Relaxed structures from a DFT study of these cases:
- MoO2Cl2 adsorbed on a full inhibitor layer of butanethiol (bound by BuSH + OH* → C4H9S* + H2O; 5.7 per nm²) on wurtzite CoO(0001) with 5.7 bridging OH per nm² (a model of cobalt's native oxide)
- the reaction [C4H9S]* + MoO2Cl2 → Cl* + [C4H9S]MoO2Cl* at a full inhibitor layer of butanethiol (bound by BuSH + OH* → C4H9S* + H2O; 5.7 per nm²) on wurtzite CoO(0001) with 5.7 bridging OH per nm² (a model of cobalt's native oxide)
- the reaction MoO2Cl2 → MoO2Cl* + Cl* at a full inhibitor layer of butanethiol (bound by BuSH + OH* → C4H9S* + H2O; 5.7 per nm²) on wurtzite CoO(0001) with 5.7 bridging OH per nm² (a model of cobalt's native oxide)
- MoO2Cl2 adsorbed on a full inhibitor layer of butanethiol (bound by BuSH + OH* → C4H9S* + H2O; 5.7 per nm²), less one molecule per cell, on wurtzite CoO(0001) with 5.7 bridging OH per nm² (a model of cobalt's native oxide)
- the reaction O-H* + MoO2Cl2 → O-MoO2Cl* + HCl at a full inhibitor layer of butanethiol (bound by BuSH + OH* → C4H9S* + H2O; 5.7 per nm²), less one molecule per cell, on wurtzite CoO(0001) with 5.7 bridging OH per nm² (a model of cobalt's native oxide)
- the reaction MoO2Cl2 → MoO2Cl* + Cl* at a full inhibitor layer of butanethiol (bound by BuSH + OH* → C4H9S* + H2O; 5.7 per nm²), less one molecule per cell, on wurtzite CoO(0001) with 5.7 bridging OH per nm² (a model of cobalt's native oxide)
- the reaction [C4H9S]* + MoO2Cl2 → Cl* + [C4H9S]MoO2Cl at a full inhibitor layer of butanethiol (bound by BuSH + OH* → C4H9S* + H2O; 5.7 per nm²), less one molecule per cell, on wurtzite CoO(0001) with 5.7 bridging OH per nm² (a model of cobalt's native oxide)

They can include metastable forms and reference structures, such as a clean host or a free molecule. Learned potentials proposed many of the starting structures, and made any amorphous part.

A slab (C28Cl2Co48H72MoO51S7, net moment 0.2 μB), relaxed in r2SCAN+rVV10 with the first 40 atoms held:
209
Lattice="12.7368 0 0 -6.3684 11.0304 0 0 0 30" pbc="T T F"
H 1.754 0.906 6
H 8.122 0.905 6.001
H 0.161 3.662 6
H 6.529 3.664 6.001
H -1.429 6.42 6.001
H 4.937 6.42 6
H -3.023 9.176 6.001
H 3.343 9.177 6.001
O 1.616 0.841 6.953
O 7.983 0.842 6.953
O 4.662 0.851 7.036
O 11.029 0.853 7.035
O 0.023 3.599 6.952
O 3.07 3.609 7.035
O 6.391 3.6 6.953
O 9.437 3.61 7.036
O -1.568 6.356 6.953
O 1.477 6.366 7.035
O 4.799 6.357 6.953
O 7.845 6.368 7.035
O -3.161 9.113 6.953
O -0.115 9.124 7.035
O 3.206 9.114 6.953
O 6.253 9.125 7.036
Co -0.131 1.685 7.573
Co 6.237 1.686 7.574
Co -1.722 4.443 7.574
Co 4.645 4.444 7.575
Co -3.314 7.199 7.574
Co 3.053 7.201 7.575
Co -4.906 9.958 7.574
Co 1.461 9.959 7.574
Co 3.227 1.888 7.74
Co 9.595 1.89 7.74
Co 1.635 4.645 7.739
Co 8.002 4.647 7.74
Co 0.044 7.403 7.741
Co 6.411 7.405 7.74
Co -1.549 10.16 7.74
Co 4.818 10.162 7.739
O -0.101 1.841 9.531
O 6.282 1.856 9.526
O -1.633 4.567 9.537
O 4.742 4.583 9.548
O -3.235 7.343 9.531
O 3.151 7.333 9.546
O 1.608 10.106 9.532
O -4.771 10.156 9.511
O 3.155 1.804 9.69
O 9.521 1.799 9.685
O 1.628 4.575 9.669
O 7.995 4.602 9.672
O -0.129 7.339 9.663
O 6.263 7.333 9.665
O -1.625 10.086 9.685
O 4.708 10.089 9.683
Co 1.487 0.944 10.216
Co 7.86 0.919 10.18
Co -0.031 3.679 10.187
Co 6.348 3.692 10.196
Co 1.522 6.452 10.198
Co -3.253 9.159 10.244
Co 6.375 9.215 10.187
Co 4.758 0.901 10.339
Co 9.557 3.642 10.343
Co -1.714 6.375 10.29
Co 4.689 6.385 10.315
Co 7.907 6.469 10.269
Co 3.13 9.135 10.311
Co 0.017 9.201 10.257
Co 11.114 0.895 10.365
Co 3.202 3.645 10.354
O 7.746 0.964 12.115
O 0.177 3.757 12.1
O 6.569 3.756 12.11
O 1.365 6.536 12.127
O 6.479 9.307 12.097
O 1.373 1.039 12.154
O -1.729 6.242 12.225
O 7.782 6.584 12.19
O -3.264 9.11 12.182
O 0.105 9.26 12.197
O 4.728 0.823 12.31
O 11.059 0.829 12.332
O 3.23 3.587 12.316
O 9.566 3.563 12.3
O 4.723 6.306 12.282
O 3.186 9.038 12.285
Co 1.7 4.733 12.819
Co 8.093 4.762 12.836
Co -0.237 7.401 12.758
Co 6.202 7.49 12.846
Co -1.623 9.964 12.847
Co -4.719 10.241 12.82
Co 1.683 10.184 12.819
Co 3.06 1.718 12.931
Co 9.379 1.714 12.923
Co 6.241 1.937 12.868
Co -0.171 1.967 12.885
Co -1.506 4.427 12.92
Co 4.903 4.446 12.936
Co 3.047 7.181 12.908
Co 4.815 9.977 12.953
Co -3.289 7.309 13.068
O -1.532 8.281 14.024
S 9.095 0.14 14.687
S 2.75 0.151 14.702
S 5.766 3.238 14.701
S -0.656 3.29 14.718
S 2.703 5.698 14.709
S 5.723 8.795 14.704
S 9.126 5.658 14.752
H -1.593 8.232 14.982
H -0.349 10.733 15.221
H 0.434 6.1 15.494
H 6.924 6.355 15.511
H 0.522 0.388 15.61
H 9.882 2.845 15.579
H 3.555 8.447 15.676
H 0.751 9.447 15.679
H 1.455 1.879 15.767
H 3.648 3.032 15.819
C 1.496 0.797 15.893
C 1.43 6.338 15.881
H 1.537 7.425 15.93
H 7.522 1.42 16.016
C 10.885 2.797 16.009
C 7.818 5.965 16.002
C 0.365 10.423 15.997
C 7.881 0.389 16.055
C 4.674 2.78 16.097
C 4.575 8.358 16.056
H 4.735 1.698 16.228
H 11.091 1.755 16.268
H 4.748 7.311 16.32
H 7.571 4.979 16.402
H -2.236 9.51 16.535
H -4.411 7.925 16.721
H -1.901 4.741 16.893
H 4.588 10.314 16.917
H 8.458 0.261 16.976
H -1.065 8.234 16.962
C 8.292 6.896 17.103
C -1.755 3.706 17.219
H 1.496 4.63 17.167
H 5.018 4.61 17.156
C 1.645 5.715 17.249
C 4.79 9.285 17.239
C 1.825 0.448 17.333
C 5.093 3.532 17.349
C -1.47 9.208 17.255
C -0.36 10.248 17.329
H -3.419 6.636 17.389
H 2.69 5.863 17.549
H 5.845 9.255 17.539
H -4.591 10.393 17.476
H 2.854 0.747 17.564
H 6.151 3.329 17.563
H 5.6 0.179 17.662
H -0.75 3.646 17.651
H 8.941 3.437 17.837
H 0.875 2.229 18.05
H -0.32 6.129 18.028
H 6.358 7.032 18.046
H -0.163 0.818 18.073
H 2.853 8.989 18.142
H 0.378 9.944 18.08
H -1.962 9.071 18.22
C 0.859 1.157 18.28
H 3.191 3.299 18.331
C 9.944 3.347 18.276
C 0.724 6.288 18.32
C 7.393 6.815 18.334
H 0.869 7.372 18.384
C 3.909 8.936 18.433
H 10.059 2.291 18.552
C 4.254 3.169 18.568
H 7.392 5.783 18.705
H 4.089 7.894 18.727
H 4.39 2.105 18.799
H -4.907 8.797 19.092
H -2.792 5.276 19.263
C 7.832 7.762 19.441
H 3.941 10.895 19.364
C 10.052 4.219 19.519
H 4.468 5.072 19.581
C 4.172 9.856 19.618
H 0.85 4.578 19.651
C 0.982 5.664 19.684
C 1.185 0.955 19.752
C 4.618 4.008 19.785
H -3.889 7.533 19.773
Cl 7.516 1.367 19.93
H 5.223 9.816 19.913
H 2.164 1.373 19.994
H -1.711 4.095 19.998
H 2.005 5.863 20.014
H -5.164 10.925 20.015
H 5.667 3.869 20.056
H 9.283 3.973 20.254
H 7.175 7.7 20.311
H 0.445 1.441 20.392
H 0.306 6.064 20.442
O 0.921 9.184 20.459
H 3.568 9.578 20.483
H 4.009 3.746 20.653
Cl -1.987 10.603 20.743
Mo 0.256 10.626 21.027
O 0.608 10.757 22.663

A slab (C28Co48H72O49S7), relaxed in r2SCAN+rVV10 with the first 40 atoms held:
204
Lattice="12.7368 0 0 -6.3684 11.0304 0 0 0 27.5" pbc="T T F"
H 1.754 0.906 6
H 8.122 0.905 6.001
H 0.161 3.662 6
H 6.529 3.664 6.001
H -1.429 6.42 6.001
H 4.937 6.42 6
H -3.023 9.176 6.001
H 3.343 9.177 6.001
O 1.616 0.841 6.953
O 7.983 0.842 6.953
O 4.662 0.851 7.036
O 11.029 0.853 7.035
O 0.023 3.599 6.952
O 3.07 3.609 7.035
O 6.391 3.6 6.953
O 9.437 3.61 7.036
O -1.568 6.356 6.953
O 1.477 6.366 7.035
O 4.799 6.357 6.953
O 7.845 6.368 7.035
O -3.161 9.113 6.953
O -0.115 9.124 7.035
O 3.206 9.114 6.953
O 6.253 9.125 7.036
Co -0.131 1.685 7.573
Co 6.237 1.686 7.574
Co -1.722 4.443 7.574
Co 4.645 4.444 7.574
Co -3.314 7.199 7.574
Co 3.053 7.201 7.574
Co -4.906 9.958 7.574
Co 1.461 9.959 7.574
Co 3.227 1.888 7.74
Co 9.595 1.89 7.74
Co 1.635 4.645 7.739
Co 8.002 4.647 7.74
Co 0.044 7.403 7.741
Co 6.411 7.405 7.739
Co -1.549 10.16 7.74
Co 4.818 10.162 7.739
O -0.098 1.841 9.529
O 6.278 1.86 9.529
O -1.637 4.561 9.538
O 4.747 4.588 9.549
O -3.236 7.342 9.534
O 3.158 7.338 9.545
O 1.608 10.111 9.531
O -4.763 10.152 9.51
O 3.161 1.804 9.69
O 9.517 1.808 9.689
O 1.63 4.574 9.669
O 7.998 4.607 9.677
O -0.128 7.341 9.662
O 6.272 7.332 9.67
O -1.629 10.09 9.687
O 4.709 10.092 9.684
Co 1.491 0.943 10.204
Co 7.856 0.924 10.18
Co -0.031 3.68 10.179
Co 6.354 3.698 10.198
Co 1.526 6.454 10.183
Co 0.015 9.204 10.247
Co 6.378 9.216 10.176
Co 4.76 0.901 10.349
Co 3.207 3.645 10.347
Co -1.713 6.372 10.281
Co 4.694 6.39 10.317
Co 7.911 6.469 10.291
Co 3.129 9.14 10.31
Co -3.249 9.154 10.252
Co 11.112 0.9 10.357
Co 9.552 3.648 10.363
O 1.38 1.028 12.141
O 7.738 0.964 12.115
O 0.184 3.748 12.094
O 6.582 3.763 12.115
O 1.376 6.532 12.113
O 6.475 9.317 12.089
O -1.702 6.226 12.219
O 7.791 6.588 12.22
O -3.257 9.092 12.195
O 0.094 9.256 12.189
O 4.728 0.824 12.323
O 11.057 0.843 12.327
O 3.246 3.586 12.311
O 9.562 3.572 12.327
O 4.733 6.321 12.289
O 3.178 9.046 12.284
Co -0.221 7.397 12.748
Co 1.706 4.724 12.801
Co -4.713 10.231 12.807
Co 1.66 10.183 12.821
Co 3.054 1.721 12.923
Co 9.374 1.712 12.917
Co -0.155 1.959 12.88
Co 6.242 1.95 12.872
Co -1.49 4.414 12.915
Co 4.917 4.456 12.927
Co 8.09 4.773 12.887
Co 3.049 7.183 12.895
Co 6.207 7.515 12.858
Co -1.624 9.958 12.854
Co 4.809 9.993 12.931
Co -3.248 7.27 13.072
O -1.513 8.267 14.037
S 2.741 0.149 14.688
S 9.058 0.122 14.681
S -0.64 3.263 14.723
S 5.764 3.257 14.717
S 2.686 5.678 14.692
S 5.693 8.845 14.711
S 9.104 5.64 14.816
H -1.554 8.203 14.995
H -0.339 10.654 15.274
H 0.404 6.094 15.43
H 3.493 8.371 15.522
H 0.509 0.497 15.553
H 9.898 2.799 15.575
H 3.598 3.052 15.727
H 6.857 5.957 15.654
H 7.818 7.433 15.804
H 0.795 9.44 15.831
C 1.508 0.725 15.931
C 1.393 6.288 15.854
C 7.834 6.352 15.945
H 7.475 1.442 15.96
H 1.601 1.811 16.005
C 10.907 2.654 15.969
C 4.605 2.767 16.043
H 1.523 7.368 15.961
C 4.485 8.323 15.975
C 7.866 0.426 16.052
H 11.074 1.579 16.076
H 4.636 1.679 16.135
C 0.38 10.426 16.074
H 4.691 7.277 16.22
H -2.191 9.502 16.63
H 4.363 10.244 16.908
H 8.461 0.367 16.969
H 1.382 4.518 17.049
H -1.887 4.434 17.15
H 4.921 4.544 17.19
C 1.557 5.591 17.193
H -1.005 8.287 17.159
C 4.539 9.204 17.208
H -4.784 10.013 17.181
C 1.736 0.065 17.277
C -1.679 3.369 17.296
C 4.971 3.459 17.344
C 8.143 6.008 17.391
C -1.437 9.267 17.386
C -0.351 10.337 17.41
H 8.101 4.921 17.527
H 2.597 5.696 17.524
H 2.778 0.209 17.584
H 6.014 3.231 17.602
H -0.645 3.287 17.648
H -3.567 6.314 17.627
H 5.58 0.28 17.661
H 5.54 9.166 17.651
H 2.504 8.827 17.777
H -0.23 0.529 18.028
H 9.08 2.881 17.981
H -0.415 5.988 17.96
H 6.149 6.405 18.1
H 3.016 3.263 18.216
H 7.236 7.776 18.199
C 3.498 8.779 18.238
H 0.376 10.116 18.202
C 10.111 2.795 18.344
C 0.625 6.126 18.273
H -1.949 9.182 18.348
C 0.812 0.63 18.351
C 7.176 6.692 18.352
H 0.776 7.207 18.381
H 0.998 1.706 18.452
H 10.307 1.721 18.451
C 4.056 3.062 18.496
H 3.659 7.726 18.5
H 4.124 1.981 18.663
H 3.321 10.681 19.265
H 0.749 4.359 19.522
C 3.525 9.633 19.497
H 10.074 4.555 19.606
H 4.338 4.886 19.632
C 0.861 5.443 19.613
H -5.558 9.905 19.625
C 10.248 3.48 19.696
C -5.362 10.978 19.698
C 4.398 3.804 19.781
C 7.461 6.364 19.811
H 7.405 5.287 19.987
H 1.874 5.637 19.974
H 4.506 9.588 19.977
H 2.034 0.07 20.052
H -1.483 3.342 20.101
H 5.417 3.575 20.104
H 8.464 6.692 20.096
H 2.781 9.302 20.225
H 9.537 3.086 20.424
H 0.16 5.787 20.374
H 0.339 0.357 20.459
H 6.748 6.849 20.48
H 3.72 3.541 20.595

A slab (C28Cl2Co48H72MoO51S7), relaxed in r2SCAN+rVV10 with the first 40 atoms held:
209
Lattice="12.7368 0 0 -6.3684 11.0304 0 0 0 30" pbc="T T F"
H 1.754 0.906 6
H 8.122 0.905 6.001
H 0.161 3.662 6
H 6.529 3.664 6.001
H -1.429 6.42 6.001
H 4.937 6.42 6
H -3.023 9.176 6.001
H 3.343 9.177 6.001
O 1.616 0.841 6.953
O 7.983 0.842 6.953
O 4.662 0.851 7.036
O 11.029 0.853 7.035
O 0.023 3.599 6.952
O 3.07 3.609 7.035
O 6.391 3.6 6.953
O 9.437 3.61 7.036
O -1.568 6.356 6.953
O 1.477 6.366 7.035
O 4.799 6.357 6.953
O 7.845 6.368 7.035
O -3.161 9.113 6.953
O -0.115 9.124 7.035
O 3.206 9.114 6.953
O 6.253 9.125 7.036
Co -0.131 1.685 7.573
Co 6.237 1.686 7.574
Co -1.722 4.443 7.574
Co 4.645 4.444 7.575
Co -3.314 7.199 7.574
Co 3.053 7.201 7.575
Co -4.906 9.958 7.574
Co 1.461 9.959 7.574
Co 3.227 1.888 7.74
Co 9.595 1.89 7.74
Co 1.635 4.645 7.739
Co 8.002 4.647 7.74
Co 0.044 7.403 7.741
Co 6.411 7.405 7.74
Co -1.549 10.16 7.74
Co 4.818 10.162 7.739
O -0.109 1.847 9.517
O 6.315 1.867 9.524
O -1.651 4.585 9.54
O 4.733 4.59 9.546
O -3.232 7.353 9.544
O -4.75 10.128 9.52
O 1.594 10.112 9.548
O 3.141 7.362 9.553
O 3.12 1.823 9.668
O 9.5 1.789 9.691
O 1.625 4.587 9.667
O 7.99 4.587 9.67
O -0.139 7.326 9.66
O 6.229 7.337 9.654
O -1.628 10.093 9.7
O 4.693 10.08 9.683
Co 1.473 0.932 10.186
Co -0.041 3.688 10.153
Co 6.333 3.702 10.206
Co 1.523 6.463 10.198
Co 7.878 6.464 10.196
Co 0.017 9.179 10.244
Co 6.365 9.214 10.179
Co 4.746 0.949 10.269
Co 7.854 0.91 10.253
Co 11.11 0.891 10.345
Co 9.553 3.633 10.342
Co -1.712 6.381 10.313
Co 4.663 6.387 10.324
Co -3.242 9.154 10.295
Co 3.196 3.653 10.355
Co 3.112 9.155 10.356
O 1.37 1.001 12.11
O 0.151 3.759 12.06
O 6.513 3.79 12.12
O 1.369 6.547 12.127
O 7.705 6.541 12.121
O 6.49 9.284 12.086
O 4.692 0.947 12.218
O 7.724 0.954 12.199
O 0.088 9.18 12.198
O 11.1 0.825 12.298
O 3.218 3.579 12.308
O 9.561 3.57 12.305
O -1.719 6.287 12.276
O 4.683 6.304 12.283
O -3.167 9.066 12.285
O 3.155 9.098 12.342
Co -1.564 10.089 12.66
Co 1.682 4.716 12.77
Co 8.057 4.745 12.808
Co 6.157 7.472 12.838
Co -4.722 10.217 12.81
Co 3.016 1.721 12.931
Co 9.409 1.694 12.908
Co -0.146 1.957 12.867
Co 6.231 1.989 12.904
Co -1.508 4.421 12.925
Co -3.379 7.211 12.894
Co 3.033 7.222 12.916
Co -0.2 7.383 12.874
Co 4.856 4.447 13.036
Co 4.835 9.983 12.973
Co 1.625 10.172 13.002
S 2.823 5.596 14.615
S 2.612 0.151 14.695
S 9.332 0.241 14.738
S -0.518 3.327 14.678
S 9.146 5.717 14.69
S 5.746 8.751 14.695
Cl -0.49 10.525 14.699
S 5.808 3.248 14.773
O -0.981 7.685 14.752
H -1.602 6.943 14.911
H 0.372 0.486 15.586
H 6.969 6.219 15.614
H 3.651 8.547 15.838
H 4.61 1.525 15.93
H 3.724 3.056 15.927
H 10.187 3.179 15.912
H 0.777 5.769 15.877
C 1.38 0.694 15.954
C 7.982 6.232 16.018
H 4.624 7.075 15.983
C 4.656 8.166 16.039
H 7.379 0.702 16.093
H 1.492 1.775 16.064
C 4.706 2.601 16.083
C -1.533 2.84 16.115
C 1.823 5.979 16.106
C 8.44 0.907 16.209
H 11.205 1.75 16.163
H 8.562 1.991 16.199
H 1.938 7.045 16.29
H 8.237 7.263 16.275
Mo -0.756 8.828 16.457
H 7.724 4.325 16.964
O 0.843 8.872 16.99
H -4.902 9.932 17.127
H 2.092 4.123 17.163
C 8.117 5.315 17.22
H -1.028 4.561 17.27
C 2.295 5.19 17.313
O -1.607 10.005 17.323
C -4.696 11.001 17.256
C -1.004 3.475 17.388
H 3.384 5.284 17.401
C 5.154 8.632 17.395
H 5.152 9.727 17.424
H 2.597 10.239 17.399
H 2.739 0.046 17.468
C 8.966 0.295 17.493
H 6.275 2.558 17.547
C 5.237 2.898 17.475
H 0.047 3.202 17.525
H 9.177 5.186 17.453
H 6.194 8.318 17.53
H 5.251 3.98 17.649
Cl -1.679 7.035 17.571
H 10.004 0.599 17.654
H 6.329 5.95 18.243
H -0.183 0.401 18.281
C 0.895 0.514 18.446
H 4.429 1.122 18.358
H 3.356 2.505 18.44
H 9.872 3.267 18.449
C 7.404 5.872 18.446
H 4.254 6.988 18.439
H 3.27 8.432 18.406
H 7.076 0.377 18.507
H 1.078 1.591 18.538
C 4.403 2.199 18.545
C 4.299 8.079 18.527
C 10.935 3.074 18.625
H 0.56 5.476 18.551
C 1.631 5.677 18.598
H 7.758 6.894 18.628
C 8.109 0.696 18.689
H 1.729 6.765 18.661
H 8.087 1.789 18.77
H 11.027 1.996 18.782
H 7.333 3.99 19.521
C 7.644 5.024 19.687
H -5.215 9.772 19.667
C -5.062 10.851 19.738
H 2.144 3.948 19.812
H -1.446 4.883 19.776
C 2.226 5.038 19.844
C -1.347 3.799 19.884
H 8.704 5.016 19.948
H 3.288 5.282 19.938
C 4.824 8.453 19.905
H 2.235 10.036 19.95
H -4 11.019 19.938
C 8.608 0.097 19.995
C 4.885 2.479 19.961
H 4.907 9.536 20.013
H 5.901 2.104 20.107
H -0.297 3.585 20.1
H 5.816 8.026 20.072
H 9.632 0.416 20.208
H 4.894 3.55 20.176
H 7.089 5.402 20.548
H 0.737 0.184 20.596
H 4.244 1.996 20.701
H 1.723 5.383 20.749
H 4.165 8.088 20.696
H 7.984 0.399 20.839
H -1.935 3.493 20.751

A slab (C28Cl2Co48H72MoO51S7), relaxed in r2SCAN+rVV10 with the first 40 atoms held:
209
Lattice="12.7368 0 0 -6.3684 11.0304 0 0 0 30" pbc="T T F"
H 1.754 0.906 6
H 8.122 0.905 6.001
H 0.161 3.662 6
H 6.529 3.664 6.001
H -1.429 6.42 6.001
H 4.937 6.42 6
H -3.023 9.176 6.001
H 3.343 9.177 6.001
O 1.616 0.841 6.953
O 7.983 0.842 6.953
O 4.662 0.851 7.036
O 11.029 0.853 7.035
O 0.023 3.599 6.952
O 3.07 3.609 7.035
O 6.391 3.6 6.953
O 9.437 3.61 7.036
O -1.568 6.356 6.953
O 1.477 6.366 7.035
O 4.799 6.357 6.953
O 7.845 6.368 7.035
O -3.161 9.113 6.953
O -0.115 9.124 7.035
O 3.206 9.114 6.953
O 6.253 9.125 7.036
Co -0.131 1.685 7.573
Co 6.237 1.686 7.574
Co -1.722 4.443 7.574
Co 4.645 4.444 7.575
Co -3.314 7.199 7.574
Co 3.053 7.201 7.575
Co -4.906 9.958 7.574
Co 1.461 9.959 7.574
Co 3.227 1.888 7.74
Co 9.595 1.89 7.74
Co 1.635 4.645 7.739
Co 8.002 4.647 7.74
Co 0.044 7.403 7.741
Co 6.411 7.405 7.74
Co -1.549 10.16 7.74
Co 4.818 10.162 7.739
O -0.121 1.848 9.521
O 6.326 1.875 9.521
O 4.742 4.598 9.546
O -3.217 7.326 9.545
O 3.165 7.362 9.549
O -4.783 10.135 9.518
O 1.59 10.099 9.547
O -1.64 4.602 9.551
O 3.112 1.822 9.671
O 9.501 1.799 9.692
O 1.62 4.574 9.663
O 8.003 4.588 9.671
O -0.12 7.345 9.669
O 6.244 7.328 9.66
O -1.687 10.116 9.672
O 4.673 10.079 9.682
Co 1.459 0.936 10.191
Co 7.862 0.9 10.24
Co 4.752 0.958 10.249
Co -0.043 3.684 10.174
Co 6.341 3.711 10.2
Co 1.548 6.459 10.171
Co 7.889 6.458 10.219
Co -0.031 9.226 10.206
Co 6.337 9.209 10.18
Co 9.567 3.64 10.349
Co 3.204 3.66 10.338
Co -1.685 6.393 10.342
Co 4.674 6.39 10.349
Co -3.274 9.143 10.253
Co 11.1 0.887 10.357
Co 3.104 9.145 10.383
O 1.357 1.007 12.125
O 0.153 3.745 12.086
O 6.543 3.801 12.113
O 1.416 6.507 12.094
O -0.112 9.322 12.139
O 6.46 9.289 12.087
O 7.725 0.906 12.181
O 4.747 0.975 12.202
O 7.726 6.541 12.15
O -3.206 9.013 12.224
O 11.073 0.81 12.307
O 3.248 3.587 12.291
O 9.586 3.575 12.316
O -1.635 6.334 12.332
O 4.696 6.3 12.309
O 3.123 9.064 12.355
Co -4.727 10.197 12.747
Co -1.724 10.161 12.702
Co 1.693 4.695 12.788
Co 8.088 4.741 12.811
Co -0.108 7.467 12.78
Co 3.04 1.733 12.854
Co 9.367 1.683 12.908
Co -0.18 1.941 12.877
Co 6.28 1.988 12.877
Co -3.337 7.197 12.897
Co 6.166 7.479 12.853
Co -1.485 4.434 12.957
Co 3.028 7.187 12.992
Co 4.777 9.963 12.984
Co 4.888 4.438 13.053
Co 1.519 10.12 13.052
S 2.883 0.052 14.527
S 9.277 0.25 14.684
S -0.568 3.262 14.718
S 2.856 5.467 14.651
S 9.179 5.782 14.724
Cl 0.708 8.469 14.739
S 5.732 8.763 14.71
S 5.915 3.211 14.76
H 0.732 0.557 15.473
H 6.969 6.129 15.643
H 7.145 0.306 15.85
H 10.066 2.976 15.835
H -1.968 6.514 15.821
H 3.617 8.477 15.797
C 1.746 0.619 15.874
H 4.82 1.408 15.897
H 3.845 2.888 15.904
H 0.841 5.74 15.938
H 4.631 7.034 15.939
H 1.977 1.672 16.046
C 7.979 6.269 16.034
C 4.629 8.124 16.019
C 8.158 0.636 16.093
H 11.161 1.624 16.139
C 4.85 2.487 16.059
C 11.095 2.713 16.093
H 8.145 1.724 16.195
C 1.9 5.81 16.185
H 8.124 7.336 16.223
H 2.118 6.84 16.466
O -1.357 6.763 16.573
O -1.399 9.769 16.803
H 8.001 4.385 17.05
H -4.771 9.805 16.963
H 1.967 3.841 17.05
C -4.488 10.848 17.15
H 2.234 9.911 17.239
H -1.297 4.448 17.303
C 2.261 4.864 17.316
C 8.21 5.436 17.281
C -1.223 3.36 17.399
C 5.071 8.563 17.403
C 2.291 10.997 17.36
H 9.716 0.216 17.503
H 6.407 2.522 17.537
C 5.353 2.802 17.457
H 3.348 4.851 17.453
H 6.124 8.303 17.549
H 5.005 9.653 17.482
H -3.445 10.842 17.473
H -0.169 3.137 17.593
H 5.305 3.882 17.638
H 9.265 5.494 17.573
Mo -1.058 8.294 17.554
H -0.047 0.371 17.94
O 0.532 8.331 18.126
C 1.005 0.415 18.247
H 6.288 5.837 18.163
H 4.606 0.981 18.306
H 1.244 1.48 18.349
H 4.227 6.823 18.337
H 6.813 0.133 18.447
H 3.488 2.326 18.413
H 9.611 3.079 18.36
C 7.344 5.897 18.447
H 3.179 8.223 18.367
C 4.545 2.055 18.514
H 0.502 5.264 18.491
C 4.221 7.909 18.487
C 7.869 0.388 18.592
C 10.668 2.886 18.576
C 1.589 5.287 18.62
H 7.551 6.955 18.645
H 7.914 1.479 18.686
H 10.765 1.8 18.681
H 1.841 6.33 18.828
Cl -2.44 8.141 19.351
H 7.43 4.021 19.533
H -5.388 9.685 19.511
H 1.751 3.37 19.642
C -5.174 10.753 19.588
C 7.598 5.087 19.709
C 1.992 4.424 19.806
H -1.744 4.649 19.798
H 1.967 9.695 19.819
C 5.014 2.326 19.936
C -1.675 3.56 19.882
C 4.701 8.228 19.896
C 2.019 10.784 19.874
H -4.142 10.857 19.932
H 3.069 4.488 19.982
H 8.629 5.211 20.045
H 9.43 0.033 20.051
H 6.032 1.962 20.089
H 5.705 7.834 20.067
H 4.737 9.307 20.063
H -0.645 3.317 20.15
H 5.014 3.396 20.156
H 0.538 0.143 20.353
H 6.94 5.396 20.524
H 4.038 7.797 20.649
H 7.807 0.074 20.742
H 4.37 1.835 20.668
H 10.417 3.247 20.706
H 1.485 4.742 20.719
